Calculated properties

r2SCAN+rVV10 predicts that CsInSe₂O₆ (space group R3̄m) has an atomic volume of 17.6 Å^3/atom. r2SCAN, of the electrons alone, at long wavelengths predicts that La2SiO4I2 (space group P21/c) has a birefringence of 0.091 and an index of refraction of 1.965. HSE06 hybrid DFT gives Ba₃TlN₃ (space group P6₃/m) a theoretical min. direct gap of 1.26 eV. DFT (PBEsol) predicts that Ti₃ZrAs₂ (space group I4/mmm) has a ΔEf of -0.97 eV atom⁻¹. r2SCAN meta-GGA gives Ti₃B₂C₂ (space group R3̄m) a bulk resistivity at room temperature of 9.2 uOhm cm. r2SCAN+rVV10 predicts that AuBi₂GeSe₅ (space group P2/m) has a ρ of 7.43 g/cm³, a decomposition energy ΔEd (compound minus competing phases) of 86 meV atom⁻¹ and a cohesive energy of the solid of 3.20 eV atom⁻¹. r2SCAN meta-GGA gives PdSr₂Ba₂O₅ (space group Immm) a ρ of 6.01 g/cm³ and a cohesive energy of the solid of 5.05 eV atom⁻¹. r2SCAN meta-GGA predicts that Ag₃KO₂ (space group Ibam) has a magnetization M of 0.00 μB per atom. r2SCAN meta-GGA gives Ti₂HfSb (space group Cmcm) a ρ of 8.79 g/cm³, a decomposition energy ΔEd (compound minus competing phases) of 53 meV atom⁻¹, a cohesive energy of the solid of 4.97 eV atom⁻¹ and a density of states at the Fermi level of 0.78 per eV per atom. r2SCAN+rVV10 gives CsTaS3 (space group P63mc) a ρ of 4.96 g/cm³, a decomposition energy ΔEd (compound minus competing phases) of 13 meV atom⁻¹ and a cohesive energy of the solid of 5.03 eV atom⁻¹. RPBE against the same structure gives Li4MoO5 (space group P-1) (compare: structure) a RPBE energy above the lower-energy polymorph in the attempt's report of 49 meV atom⁻¹. rev-vdW-DF2 predicts that RhMgKF₆ (space group P312) has a ΔEf of -2.62 eV atom⁻¹.